Computed values

trigonal potassium barium niobium oxide (K5BaNb6O18) (space group No. 164) by DFT (r2SCAN) => resistivity–MFP product 40.4 10⁻¹⁶ Ω m², product of bulk resistivity and mean free path along the most favourable axis 37.4 10⁻¹⁶ Ω m², ρ_0λ along the worst transport axis 48.1 10⁻¹⁶ Ω m², signed spin polarisation of the current (majority +, minority −) 0.00 %